Computed values

When orthorhombic ordered Zr0.5Ti0.5O2 (Pmmm) (1:1 superlattice) is calculated with HSE06 hybrid DFT, the mean interatomic distance between zirconium and its 6 nearest neighbouring atoms is 2.062 Å.